Calculated properties

## CH₃NCH₂ adsorbed on the Co/Si-terminated CoSi₂(110) surface
rev-vdW-DF2 results
nearest-neighbour C_ads–Si_surf distance: 1.93 angstrom
nearest-neighbour N_ads–Si_surf distance: 1.74 angstrom
longest C-H bond length in the adsorbate: 1.11 angstrom
longest C-N bond length in the adsorbate: 1.46 angstrom